Simulation summary

When SrGa2 (space group P6/mmm) is calculated with r²SCAN, the superconducting temperature at other mu star (0.10) is 0.26 K and the superconducting temperature at other mu star (0.16) is 0.00 K.